post-perovskite CaIrO3, neutral iridium vacancy, pure-element reservoirs, 30-atom supercell; DFT (PBE) (remark: doubtful); E_f: 2.18 eV
ZrTiSi4 (space group F222), neutral Si vacancy (next to 9 Si, 3 Ti and 2 Zr), 36-atom cell, from the pure elements; DFT (r2SCAN) (remark: doubtful: it includes the strain energy of another functional's geometry); E_f: 1.99 eV